1. FeCr3(PO4)6 in P1, no. 1: hybrid DFT (HSE06) calculated least direct gap 0.43 eV
2. SnS in R3m, no. 160, Sn-119 Moessbauer spectrometry: r²SCAN+rVV10 isomer shift against CaSnO3 or SnO2 (Sn) 3.74 mm/s, quadrupole splitting (Sn) 0.10 mm/s, field gradient Vzz (Sn) -1.27 ×10²¹ V/m², field gradient's asymmetry (Sn) 0.00
3. La8As3NS3 in R-3m, no. 166: r²SCAN+rVV10 volume 28.0 Å³/atom
4. PtAu5 in Cmmm, no. 65: DFT (r2SCAN) width of hyperbolic range 0.00 eV, mean interband ε2 from 800 to 2500 nm 27
5. Cs6SI2Br2 in C2/m: r²SCAN+rVV10 field gradient Vzz (S) 0.70 ×10²¹ V/m², field gradient's asymmetry (S) 0.02, quadrupole coupling size (S) 1.17 MHz, highest NQR line (S) 0.587 MHz, field gradient Vzz (I) 1.00 ×10²¹ V/m², field gradient's asymmetry (I) 0.86
6. K2U2HfSe6 in C2/m: r²SCAN+rVV10 mean Bader charge (K) 0.81 e, mean Bader charge (U) 1.84 e, mean Bader charge (Hf) 2.07 e, mean Bader charge (Se) -1.23 e
7. Mg2PtZn in I-4m2: DFT (r2SCAN) field gradient Vzz (Zn) -3.02 ×10²¹ V/m², field gradient's asymmetry (Zn) 0.00, quadrupole coupling size (Zn) 8.91 MHz, highest NQR line (Zn) 2.67 MHz
8. Ba2AuP3 in P21/c, no. 14: r²SCAN+rVV10 hole mass (at 7° from [10−1]) 0.31 m_e, hole mass (along b) 0.45 m_e, hole mass (at 30° from [101]) 2.3 m_e
9. La2Ga2Ge in Cmcm: DFT (r2SCAN) mean Bader charge (La) 1.35 e, mean Bader charge (Ga) -0.67 e, mean Bader charge (Ge) -1.36 e
10. La2BiSb in R-3m: r²SCAN+rVV10 shear modulus 31.9 GPa, Young's modulus 80.3 GPa, Poisson ratio 0.26, density 7.10 g/cm³, hydrostatic bulk modulus 55.1 GPa, universal anisotropy index 1.6
11. CsRbNaBi in P63mc, no. 186: r²SCAN+rVV10 electron density of states mass 0.13 m_e, effective density of conduction states at 300 K 1.1e+18 per cm³, distance to the next conduction band 1.56 eV, hole mass 2.3 m_e, hole density of states mass 4.5 m_e, effective density of valence states at 300 K 2.4e+20 per cm³
12. Sr5V2N6 in C2/c: hybrid DFT (HSE06) calculated least direct gap 1.31 eV, calculated band gap with spin-orbit coupling 1.20 eV